Simulation summary

rock-salt TiC (space group Fm-3m), Mn substituting for Ti, 1 in 16 | DFT (PBEsol) | lattice parameter a: 4.278 Å | average of the 6 shortest interatomic distances from the doping site: 2.107 Å | volumetric strain based on volume per atom: -1.038 %
MoNbS₄ (space group P6̄m2, hexagonal), Bi dopant on a Mo site, 1 of 4 replaced | PBE+D3(BJ) | lattice parameter a: 3.328 Å | c: 11.82 Å | average of the 6 shortest interatomic distances from the doping site: 2.650 Å | volumetric strain based on volume per atom: 5.459 %